We ran r2SCAN on Al4 Cu1 Rh3 [#47] and found that its CIE L* is 78, its CIELAB a* is 2, its b* coordinate in CIELAB colour space is 12 and its CIE 1976 a,b chroma is 12.

We ran r2SCAN on YPd [Pnma] and found that its CIE L* is 76, its CIELAB a* is 1, its b* coordinate in CIELAB colour space is 6 and its CIE 1976 a,b chroma is 6.

We ran r2SCAN on Ni5GaP2 [Immm] and found that its CIE L* is 78, its CIELAB a* is 2, its b* coordinate in CIELAB colour space is 9 and its CIE 1976 a,b chroma is 10.

When Y5Si2B8 [P4/mbm] is calculated with r2SCAN, the CIE L* is 72, the CIELAB a* is 0.00, the b* coordinate in CIELAB colour space is 4 and the CIE 1976 a,b chroma is 4.

We ran r2SCAN on Ce1 P2 Pd2 [#139] and found that its CIE L* is 75, its CIELAB a* is -3, its b* coordinate in CIELAB colour space is 9 and its CIE 1976 a,b chroma is 10.

We ran r2SCAN on Ag1 As2 Cu1 Sr1 [#129] and found that its CIE L* is 64, its CIELAB a* is -6, its b* coordinate in CIELAB colour space is -9 and its CIE 1976 a,b chroma is 11.

When Pt3 Zn1 [#12] is calculated with r2SCAN, the CIE L* is 84, the CIELAB a* is 1, the b* coordinate in CIELAB colour space is 4 and the CIE 1976 a,b chroma is 4.

We ran r2SCAN on SrMgSn6 [Amm2] and found that its CIE L* is 85, its CIELAB a* is 0.00, its b* coordinate in CIELAB colour space is -3 and its CIE 1976 a,b chroma is 3.

When As1 Zn1 Zr4 [#124] is calculated with r2SCAN, the CIE L* is 80, the CIELAB a* is -2, the b* coordinate in CIELAB colour space is 6 and the CIE 1976 a,b chroma is 6.

We ran r2SCAN on Mo2 V1 W3 [#65] and found that its CIE L* is 80, its CIELAB a* is 1, its b* coordinate in CIELAB colour space is 1 and its CIE 1976 a,b chroma is 2.

When B2 Nb5 Sb1 [#140] is calculated with r2SCAN, the CIE L* is 77, the CIELAB a* is 0.00, the b* coordinate in CIELAB colour space is 5 and the CIE 1976 a,b chroma is 5.

We ran r2SCAN on Mg4Bi [I4/m] and found that its CIE L* is 90, its CIELAB a* is -1, its b* coordinate in CIELAB colour space is 1 and its CIE 1976 a,b chroma is 1.